Simulation summary

## AuInSe2 in I4/mcm
DFT (LDA) results
remark: doubtful
near-Fermi-level density of states (DOS, window half-width ≈ 0.2 eV): 0.280 states/eV per atom

## fluorite-type tin(IV) oxide, on the lattice of ZrO2
PBE+SOC results
calculated VBM–CBM gap: 0.0 eV
measured: unstrained SnO2 (rutile, P42/mnm): band gap 3.5 eV